Computed values

| crystal | system | functional | remark | result |
|---|---|---|---|---|
| Ge(111) surface with each topmost Ge atom bonded to one H atom | etch step (*Ge)2Ge(OH)2 + HF(g) → (*Ge)GeF(OH)2 + *GeH (HF breaking the Ge-Ge back bond; once the site has reacted with 1 H2O), 1.25 nm² cell | r²SCAN+rVV10 | not checked against measurements | adsorption energy E$_{ads}$ before reaction (negative = exothermic) -0.62 eV; E(product) − E(separated reactants) -0.13 eV; reaction energy from separated reactants to product at the most favorable site found -0.18 eV |
| Si(100)-2×1 slab with the dangling bond of every dimer atom saturated by one H | reaction Si-H* + GaMe3 → Si-Me* + GaHMe2 (ligand's swap with surface hydrogen), 1.18 nm² cell | HSE06-D3(BJ)//r²SCAN+rVV10 | not checked against measurements | adsorption energy E$_{ads}$ of the reactant (negative = exothermic) -0.55 eV; ΔE from infinitely separated reactants to infinitely separated products -0.11 eV; overall reaction energy at the most favourable site found (isolated reactants → isolated products) -0.18 eV; reaction energy ΔE from non-interacting reactants to adsorbed products, desorption not included -0.66 eV; energy required to desorb the gaseous product 0.55 eV |
| α-quartz SiO$_2$ (10$\bar{1}$0) slab, vicinal silanol coverage 7.6 nm⁻² | etch step (*O)SiF3 + HF(g) → *OH + SiF4(g) (HF breaking the last Si-O back bond; once the site has reacted with 2 HF), 1.31 nm² cell | r²SCAN+rVV10 | not checked against measurements | adsorption energy E$_{ads}$ before reaction (negative = exothermic) -0.67 eV; relative energy of the separated products (separated reactants = 0) -0.22 eV; adsorbed product complex energy with respect to the isolated reactants -0.57 eV; E$_{des}$ of the gaseous product 0.35 eV |
| amorphous Si3N4 with 4.3 NH2 and 4.3 NH per nm² | etch step (*N)3Si(NH2) + HCl(g) → (*N)3SiCl + NH3(g) (HCl replacing NH2), at the Si that starts bonded to N at 1.72, N at 1.75, N at 1.77 and N at 1.77 Å, whose 1.72 Å bond breaks, 1.16 nm² cell | HSE06-D3(BJ)//r²SCAN+rVV10 with a ωB97M-V cluster correction | not checked against measurements; a proton is already shared or passed in the adsorbed state; one patch of a glass that a learned potential made; one site of one small amorphous model; the surface is metastable, as it has a lower form | adsorption energy E$_{ads}$ before reaction (negative = exothermic) -1.28 eV |